Calculated properties

Calculations on the aqueous equilibrium [Zn(C2O4)(H2O)4] + C2O4²⁻ ⇌ [Zn(C2O4)2(H2O)]²⁻ + 3 H2O (ligand, in any protonation state: oxalate) with LC-ωPBE-D3(BJ)/SMD//B3LYP-D4 with no outer waters (remark: the same calculation in ωB97M-V/SMD missed its lab check; the method's mean absolute error on like measurements is 8.8 log units) yield a log10 of the binding constant at 25 °C of 13.1.
Calculations on the aqueous-phase ligand exchange [Cu(H₂O)₄]⁺ + HS⁻ → [Cu(HS)(H₂O)] + 3 H₂O (ligand, in any protonation state: sulfide) with r2SCAN-D4/SMD//B3LYP-D4 with 12 explicit outer waters (remark: the same calculation in ωB97M-V/SMD missed its lab check; the method's mean absolute error on like measurements is 1.9 log units) yield a log10 of the binding constant at 25 °C of 12.2.
With PBE0-D3(BJ)/SMD//B3LYP-D4 with no outer waters, we obtain for the aqueous equilibrium [Zn(H2O)6]²⁺ + C4H5NO4²⁻ ⇌ [Zn(C4H5NO4)(H2O)3] + 3 H2O (ligand, in any protonation state: L-aspartate) (remark: the same calculation in ωB97M-V/SMD missed its lab check; the method's mean absolute error on like measurements is 8.8 log units) a log10 of the binding constant at 25 °C of 19.7.
With PBE0-D3(BJ)/SMD//B3LYP-D4 with no outer waters, we obtain for HfF₃(H₂O)₅+ + F- = HfF₄(H₂O)₂ + 3 H₂O (aqueous) (remark: the same calculation in ωB97M-V/SMD missed its lab check; the method's mean absolute error on like measurements is 8.8 log units; a structure keeps a stray imaginary mode) a log10 of the binding constant at 25 °C of 26.5.